Crystal; Space group; System; Theory; Result
Ti10Zn8InGa; I4/mmm, No. 139; -; HSE06; V/N 15.8 A^3/atom
Zr2AuIn3; R-3m, No. 166; -; SOGGA11; average DOS within approximately ±0.2 eV of the Fermi level 0.700 states/eV per atom
CrPt3; P6_3/mmc, No. 194; constrained to the CrCo3 lattice; PBEsol; "nearest-neighbor distance averaged over all atoms 2.386 Å; avg. NN distance at the Pt site (12 neighbors) 2.426 Å"
Fe4AlSi3; P4/mmm, No. 123; under biaxial strain of -2.4% in the (100) plane, other dimensions fixed; MACE-MPA-0 (machine-learned potential); "elastic strain energy 29.07 meV/atom; average of the two in-plane principal stresses (tension taken as positive) -20.18 GPa"